Calculated properties

ordered AlSb0.5As0.5 (P-4m2, no. 115), Cu_{i}, alloy with ordered site occupancies
functional: DD-RSH-CAM
shortest Cu–As bond length, q = +1: 2.48 Å
shortest Cu–Al bond length, q = 0: 2.58 Å